Computed values

When the (100) surface of AuCu5 in Cmmm (11.0 Å film) is calculated with LDA (remark: doubtful: it includes the strain energy of another functional's geometry), the surface energy is 2.12 J/m2.
We ran LDA on the (10-10) surface of CaMg3 in P63/mmc (11.7 Å film) (remark: doubtful: it includes the strain energy of another functional's geometry) and found that its surface energy is 0.67 J/m2.
When the (010) surface of NiCu5Al6 in Cmmm (18.5 Å film) is calculated with MACE-MPA-0 (machine-learned potential), the surface energy is 0.93 J/m2.
When the (11-20) surface plane of Na4CdAs2 (sodium cadmium arsenide) in R-3m (7.7 Å film) is calculated with HSE06, the surface energy is 0.37 J/m2.
We ran PBEsol on the (101) surface of Ti4SiBi2 in I4/mcm (4.4 Å film) and found that its surface energy is 1.51 J/m2.
When the (110) surface plane of Ni-Ga-Al compound Ni3Ga2Al in P4/mmm (4.0 Å film) is calculated with PBEsol, the surface energy is 1.52 J/m2.
When the (110) surface plane of Rb2MgCdF6 (rubidium magnesium cadmium fluoride) in Fm-3m (6.0 Å film) is calculated with HSE12s (remark: doubtful: it includes the strain energy of another functional's geometry), the surface energy is 0.78 J/m2.
We ran PBEsol on the (11-20) surface plane of CsGaBiH (cesium gallium bismuth hydride) in P3m1 (9.1 Å film) and found that its surface energy is 0.35 J/m2.
When the (10-10) surface plane of Sc-Co-Al compound Sc2CoAl3 in P63/mmc (13.6 Å film) is calculated with r2SCAN, the surface energy is 1.53 J/m2.
We ran PET-OMat-S (machine-learned potential) on the (010) surface plane of SnSi6C in Cm (3.6 Å film) and found that its surface energy is 0.82 J/m2.
When the (010) surface of La3GeS2 in Immm (8.9 Å film) is calculated with PBEsol, the surface energy is 0.70 J/m2.
We ran r2SCAN on the (010) surface plane of Sr2CaGa2Ge2 (strontium calcium gallium germanide) in Immm (4.6 Å film) and found that its surface energy is 0.85 J/m2.
We ran WC on the (11-20) surface of NiCu5 in P-3m1 (7.5 Å film) (remark: doubtful: it includes the strain energy of another functional's geometry) and found that its surface energy is 2.41 J/m2.
When the (001) surface of V5Se2S2 in C2/m (12.9 Å film) is calculated with PBEsol, the surface energy is 0.87 J/m2.
When the (11-20) surface plane of Y3C2 (yttrium carbide) in R-3m (3.6 Å film) is calculated with PBEsol, the surface energy is 1.25 J/m2.
We ran MS1 on the (001) surface of CrPd4 in I4/m (5.8 Å film) (remark: not the ground state; doubtful: it includes the strain energy of another functional's geometry) and found that its surface energy is 1.74 J/m2.